Simulation summary

HBr adsorbed at the bare WC(0001) surface terminated by W atoms, coverage 1.14 per nm², intact; rev-vdW-DF2 (remark: at best metastable, as a reacted form is lower in r2SCAN+rVV10); min. d(Br–W), adsorbate Br to surface W 2.75 Å